With DFT (r2SCAN), we obtain for As on Si's site in diamond cubic Si (Fd-3m) (charge +1) (remark: such values missed their lab check; one k-point can split like atoms by about 0.3 eV; the frozen core may make Si's shifts 10 to 20% too large) an initial-state Si 2p core-level shift (CLS) in binding energy vs. pristine bulk, mean over 4 atoms 2.4 Å from the defect centre of 0.82 eV and an initial-state Si 2p core-level shift (CLS) in binding energy vs. pristine bulk, mean over 12 atoms 3.9 Å from the defect centre of 0.32 eV.